Calculated properties

With PBEsol, we obtain for Sb$_2$TiFeO$_6$ (Pmm2, #25) (remark: not the ground state) an a-axis lattice constant of 3.612 angstrom, a unit-cell edge length b of 7.461 angstrom, a unit-cell edge length c of 4.826 angstrom, a calculated density of 5.659 g/cc and an average nearest-neighbor distance ⟨d$_{NN}$⟩ of 1.923 angstrom. Calculations on luzonite-type In$_{0.25}$Ga$_{0.75}$As with PBE+D3 (remark: doubtful; without LO-TO splitting) yield a highest Γ-point phonon frequency of 240 1/cm. With SevenNet-l3i5 (machine-learned potential), we obtain for NaLiFe$_2$F$_6$ (Amm2, #38) (+1% strain along the [100] axis, no transverse cell relaxation) (remark: doubtful: it relaxed to a cell whose proportions differ from the given one's by over 8%) a strain energy per atom of 0.328 meV/atom and a tension-positive uniaxial stress of 0.862 GPa. With PBEsol, we obtain for Fe3Ga3N4Cl4 (Imm2) (+2.4% biaxial strain in the (001) plane, other dimensions held) a near-Fermi-level density of states (DOS, window half-width ≈ 0.4 eV) of 0.445 states/eV per atom, an electron spin polarization in an energy window around E$_F$ of -22.06 %, a largest atomic spin magnetic moment of 3.412 Bohr magnetons, a strain energy per atom of 10.96 meV/atom and a direction-averaged in-plane stress σ$_{ip}$ (positive for tension) of 4.966 GPa. Calculations on NaScHf$_2$O$_6$ (Amm2, #38) with PBE yield an effective mass of electrons of 0.62 m_e. With PBEsol, we obtain for AlB2-type ScB$_2$ (-0.5% axial strain in the [1$\bar{1}$00] direction) a lowest q = 0 optical phonon frequency ν$_{opt}$ (minus sign if imaginary) of 429.4 1/cm. Calculations on AgCuAl (P3m1, #156) (+2.4% strain along the [0001] axis, no transverse cell relaxation) with EAM (force field) yield a strain energy per atom of 5.092 meV/atom and a tension-positive uniaxial stress of 4.281 GPa. Calculations on ScLuTi$_2$O$_6$ (P$\bar{3}$m1, #164) with SevenNet-l3i5 (machine-learned potential) yield a V/N of 12 Å³/atom. Calculations on Nb$_2$VNi$_9$ (P6$_3$mc, #186) with PBE yield a V/N of 12 Å³/atom. Calculations on MgCdZn$_4$O$_6$ (Cm, #8) (-0.8% axial strain in the [010] direction) with PBE yield an a-axis lattice constant of 17.56 angstrom, a unit-cell edge length b of 3.311 angstrom, a unit-cell edge length c of 5.374 angstrom, a calculated density of 5.254 g/cc, an average nearest-neighbor distance ⟨d$_{NN}$⟩ of 2.008 angstrom and a smallest first-neighbour distance of magnesium of 1.947 angstrom. With r2SCAN, we obtain for Ba2HfZrO6 (P4/mmm) (on the lattice of Pb2HfZrO6) (remark: doubtful) a reciprocal of the direction-averaged inverse hole effective mass of 1.269 m_e. With SevenNet-l3i5 (machine-learned potential), we obtain for ordered MgS$_{0.2}$Te$_{0.8}$ (R3m, #160) a V/N of 32 Å³/atom. With PET-MAD-S 1.6 (machine-learned potential), we obtain for Pb$_2$InNbO$_6$ (P4/mmm, #123) (remark: without LO-TO splitting) a highest Γ-point phonon frequency of 760 1/cm. Calculations on Ge5Sn3 (Amm2) (at 5 GPa) with SevenNet-l3i5 (machine-learned potential) yield a V/N of 26 Å³/atom. With PBE, we obtain for PdHfO3 (R-3) (remark: without LO-TO splitting) a highest Γ-point phonon frequency of 589 1/cm. Calculations on ordered Sn$_{0.5}$Ge$_{3.5}$Hf$_3$ (C2/m, #12) with vdW-DF-C09 (remark: doubtful: it includes the strain energy of another functional's geometry) yield a formation energy from the elements of -0.3 eV/atom.